Sc6Zr2Ag, slab cut parallel to the (10-10) plane, about 15 Å thick (on the ordered crystal's own axes), with Hf for the outermost Sc
functional: r2SCAN
work function: 3.81 eV

Ta2NbWC3 (11-20) (R3m), 4.6 Å film
functional: r2SCAN+SOC
work function: 4.00 eV

AgCu3 (001) (Imma), 14.8 Å film
functional: r2SCAN
work function: 4.48 eV

Pt3Cu2 (10-10) (P-3m1), 4.7 Å film
functional: LDA
work function: 5.62 eV

Zr2NbAg (110) (P4/mmm), 7.2 Å film
functional: PBEsol
work function: 4.18 eV

Ni2AuZn, (100) film, about 8 Å thick (on the ordered crystal's own axes), with Pt for the outermost Au
functional: PBEsol
work function: 5.17 eV

La2CoPtGe4 (010) (Amm2), 6.4 Å film
functional: HSE06
work function: 3.90 eV

SrCaPtAu, (110) film, about 8 Å thick, with Cu for the outermost Au
functional: PBEsol
remark: doubtful: the k-mesh, or the interpolation on it, may be too coarse
work function: 2.85 eV

CaPdCuGa (11-20) (R3m), 17.1 Å film
functional: rMS-RPBEl
work function: 3.68 eV

La4CoCl5 (100) (C2/m), 16.0 Å film
functional: PBEsol
work function: 2.46 eV

Au2In, slab cut parallel to the (101) plane, about 9 Å thick
functional: HSE06
remark: doubtful: this k-mesh is coarse for a metal
work function: 4.54 eV

AuSn4 (110) (I4_1/a), 6.6 Å film
functional: r2SCAN
work function: 4.33 eV

NbNiAs, (100) film, about 9 Å thick, with Sb for the outermost As
functional: LDA
work function: 4.72 eV

TaAu5 (010) (Amm2), 8.4 Å film
functional: HSE06
remark: doubtful: the cells may differ in a second way, such as a distortion that only some of them made, so their differences needn't come from the stated change
work function: 4.81 eV

MgAg3Ga3, (10-11) film, about 13 Å thick (on the ordered crystal's own axes), with Li for the outermost Ag
functional: r2SCAN
work function: 3.55 eV

TaMoSe4, Sb_Se (next to 3 Ta) in a sheet, 1 in 24
functional: HSE06
work function: 5.41 eV